First-principles data

Task: estimate the GGA-PBEsol result for Ag2BeGeSe4 (Ama2).
Answer: cell parameter a 8.480 Å, b-axis lattice constant 8.116 Å, cell parameter along the c axis 10.63 Å, theoretical density 5.570 g/cm^3 and average nearest-neighbor distance 2.329 Å